* β-Si3N4, Zn interstitial, charge +2, no free-carrier scattering, 1e20 defects/cm³, averaged over directions: r2SCAN + T-matrix and Boltzmann transport (remark: this method missed its lab check on dopants that give free carriers; the defect's scattering is probably a little low; this method makes the pure crystal's conductivity far too high; rough, as an atom is too loosely held to be harmonic) κL (300 K, boundary MFP 20 nm) 21.8 W m-1 K-1, κL (300 K, boundary MFP 100 nm) 49.7 W m-1 K-1, κL (300 K, boundary MFP 1000 nm) 90.7 W m-1 K-1
* zinc-blende SiC, Fe atom occupying a Si lattice site, charge -1, 5 unpaired electrons, no free-carrier scattering, 1e20 defects/cm³: r2SCAN + T-matrix and Boltzmann transport (remark: this method missed its lab check on dopants that give free carriers; the defect's scattering is probably a little low; leaves out scattering by the defect's spin or reorientation; may not be converged in the phonon mesh) κL (300 K, boundary MFP 20 nm) 30.0 W m-1 K-1, κL (300 K, boundary MFP 100 nm) 66.4 W m-1 K-1, κL (300 K, boundary MFP 1000 nm) 120 W m-1 K-1
* zinc-blende BP, Ge atom occupying a B lattice site, charge +1, no free-carrier scattering, 1e20 defects/cm³: PBEsol (partly with r2SCAN force constants) + T-matrix and Boltzmann transport (remark: the same calculation in r2SCAN missed its lab check on dopants that give free carriers; from a small supercell, whose images affect the defect strongly) κL (300 K, boundary MFP 20 nm) 26.6 W m-1 K-1, κL (300 K, boundary MFP 100 nm) 58.9 W m-1 K-1, κL (300 K, boundary MFP 1000 nm) 98.8 W m-1 K-1
* GaAs, C atom occupying a Ga lattice site, charge +1, no free-carrier scattering, 1e20 defects/cm³: r2SCAN + T-matrix and Boltzmann transport (remark: this method missed its lab check on dopants that give free carriers; the defect's scattering is probably a little low) lattice thermal conductivity at 300 K with defect scattering from force-constant changes only 31.5 W m-1 K-1
* zinc-blende AlP [F-43m], H on P's site, neutral, H relaxed off the site, like an interstitial beside a vacancy: HSE06 (partly with r2SCAN force constants) + T-matrix and Boltzmann transport (remark: the same calculation in r2SCAN missed its lab check) κL at 300 K with 1 × 10¹⁷ defects/cm³ 105 W m-1 K-1, phonon thermal conductivity at 300 K and a defect density of 1 × 10¹⁸ cm⁻³ 102 W m-1 K-1, lattice thermal conductivity at 300 K for a defect concentration of 1 × 10¹⁹ cm⁻³ 84.0 W m-1 K-1, kph (300 K, defect conc. 1e20 cm⁻³) 40.4 W m-1 K-1, phonon thermal conductivity at 300 K and a defect density of 1 × 10²¹ cm⁻³ 13.4 W m-1 K-1
* Si, substitutional Zn atom, neutral, 2 unpaired electrons, 1e20 defects/cm³: r2SCAN + T-matrix and Boltzmann transport (remark: this method missed its lab check; leaves out scattering by the defect's spin or reorientation; rough, as its electronic state depends on the k-points; sensitive to a small gap between the defect's levels) κ_lat at 300 K with the defects modeled as pure mass disorder 112 W m-1 K-1, lattice thermal conductivity at 300 K with defect scattering from force-constant changes only 81.5 W m-1 K-1
* alpha-Al2O3, As atom occupying an Al lattice site, charge +2, no free-carrier scattering, 1e20 defects/cm³: r2SCAN + T-matrix and Boltzmann transport (remark: this method missed its lab check on dopants that give free carriers; the defect's scattering is probably a little low) κL (⊥ c, 300 K) 32.3 W m-1 K-1, κL ∥ c at 300 K 33.4 W m-1 K-1
* ZnInGaO4 [#160], vanadium atom occupying a Zn lattice site, ordered model, charge +3, no free-carrier scattering, 1e20 defects/cm³, averaged over directions: HSE06 (partly with r2SCAN force constants) + T-matrix and Boltzmann transport (remark: the same calculation in r2SCAN missed its lab check on dopants that give free carriers; the real, disordered material conducts heat much less well) κ_lat at 300 K with the defects modeled as pure mass disorder 25.2 W m-1 K-1